1. aqueous C4H7NO4, singlet, closed by a hydrogen bond from an acidic OH to another of its oxygens, protonated at amine N and carboxyl O; ligand, in any protonation state: L-aspartate: ωB97M-V/SMD//B3LYP-D4 with no outer waters intrinsic atomic orbital charge on the most negative donor atom -0.69 e, intrinsic atomic orbital charge on the most positive H 0.391 e
2. aqueous C2H4NO2⁻, singlet; ligand, in any protonation state: glycinate: ωB97M-V/SMD//B3LYP-D4 with no outer waters intrinsic atomic orbital charge on the most negative donor atom -0.80 e, intrinsic atomic orbital charge on the most positive H 0.298 e